Formula, Space group, Functional, Remark, Calculated band gap [eV]
calcium dichromate, "P21, No. 4", hybrid DFT (HSE06), -, 3.72
tantalum vanadium telluride TaV2Te6, "C2/m, No. 12", hybrid DFT (HSE06), -, 0.00
C16H14Ag4I5N, Pc, hybrid DFT (HSE06), -, 1.98
NbCr4Ga, F-43m, hybrid DFT (HSE06), -, 0.00
La-Pt-Au compound La2Pt2Au3, "C2/m, No. 12", DFT (r2SCAN), -, 0.00
potassium fluorotantalate, "Pnma, No. 62", hybrid DFT (HSE06), -, 7.99
NaSm3Ti2Sb2O14, "C2/m, No. 12", DFT (r2SCAN), 4f levels left out, 2.90
copper nickel cobalt sulfide CuNi2Co3S8, "R3m, No. 160", hybrid DFT (HSE06), -, 0.00
CrReO4, C2/m, hybrid DFT (HSE06), -, 0.98
Bi17W3O34, P1, hybrid DFT (HSE06), -, 1.60
C10H10Cl6N2O2U, P-1, r2SCAN+rVV10, -, 2.69
lead cadmium fluoride Pb3CdF8, "Pm-3m, No. 221", DFT (r2SCAN), -, 4.68